First-principles data

Zr2CBi in R-3m; r2SCAN; lightness (L*): 79; CIELAB a* (+ red, − green): -8; CIELAB yellow-blue coordinate b*: 10; metric chroma C*ab: 12
Ce2Rh3Si5 in Ibam; r2SCAN; DOS(EF): 0.63 per eV per atom